Computed values

Task: estimate the DFT-PBEsol result for CaAgAs [#109].
Answer: density of states within about 0.2 eV of the Fermi level 0.299 states/eV per atom, shear modulus (Hill average) 18.96 GPa, Young's modulus (Hill average) 51.62 GPa, energy relative to the P63mc structure 100.6 meV/atom, Poisson's ratio (Hill average) 0.362 and longitudinal speed of sound in a polycrystal 4.014 km/s

Task: estimate the BEEF-vdW result for Co3Ni3Sn2 [#160] (remark: doubtful: the average over energy may be far from the value at the Fermi level itself, and can even change the other way).
Answer: density of states within about 0.2 eV of the Fermi level 1.299 states/eV per atom

Task: estimate the DFT (LDA) result for Y2Ru3Cu [#166] ((0001) plane strained biaxially by +3.6%).
Answer: density of states within about 0.2 eV of the Fermi level 1.206 states/eV per atom

Q: What does DFT-PBEsol give for Cu4ZnAl [#12]?
A: The density of states within about 0.2 eV of the Fermi level is 0.273 states/eV per atom, the shear modulus (Hill average) is 43.59 GPa, the Young's modulus (Hill average) is 119.0 GPa, the Poisson's ratio (Hill average) is 0.364, the longitudinal speed of sound in a polycrystal is 5.078 km/s and the transverse speed of sound in a polycrystal is 2.346 km/s.

Q: What does BEEF-vdW give for Hf2Te [Cmcm]?
A: The density of states within about 0.2 eV of the Fermi level is 0.622 states/eV per atom.

Task: estimate the TPSS result for 2H-niobium(IV) selenide (-1% strain applied along the [11-20] axis).
Answer: density of states within about 0.2 eV of the Fermi level 0.935 states/eV per atom

Task: estimate the rSCAN result for SrLaPt2P2 [#164].
Answer: density of states within about 0.2 eV of the Fermi level 0.198 states/eV per atom

Q: What does DFT (LDA) give for L12 Pt3Ag [Pm-3m] (+1% uniaxial strain along [110]) (remark: doubtful)?
A: The density of states within about 0.2 eV of the Fermi level is 0.953 states/eV per atom.